Calculated properties

CdO₃Sr₂ [I4/mmm, #139], at 16 GPa by r2SCAN meta-GGA => static dielectric constant 16.2
Au₂Si₂Y [I4/mmm, #139], +6.75% shear strain between [110] and [001] by GAM => electronic density of states near the Fermi level (within about 0.2 eV) 0.246 states/eV per atom, energy relative to the unstrained structure 19.71 meV per atom, stress in shear 5.088 GPa